formula & space group & case & method & remark & highest phonon wavenumber at q = 0 (without LO–TO splitting) [1/cm] \\
\hline
C8O4Te2 & Pnnm & +3% biaxial strain in the (001) plane, other dimensions held & HSE06+D3 & without LO-TO splitting & 1899 \\
intermetallic Mo$_{5}$Ag$_{3}$ & Cmm2, orthorhombic & - & EAM (force field) & without LO-TO splitting & 277 \\
BaZrP2 & R-3m & - & rev-vdW-DF2 & without LO-TO splitting & 305 \\
intermetallic SrCd$_{2}$Pt & Cmcm, orthorhombic & - & PBEsol & without LO-TO splitting & 149 \\
indium aluminum arsenide InAlAs$_{2}$ & P3m1, trigonal & biaxially strained by -2% in the (11$\bar{2}$0) plane & PBEsol & without LO-TO splitting & 355 \\
TiNbCo4Ag2 & P-4m2 & - & MACE-MPA-0 (machine-learned potential) & without LO-TO splitting & 253 \\
intermetallic Nb$_{4}$W$_{2}$CoCu & R$\bar{3}$m, rhombohedral & - & PBEsol & without LO-TO splitting & 216 \\
Mg6GeO8 & Fm-3m & - & rigid-ion Morse (force field) & without LO-TO splitting & 804 \\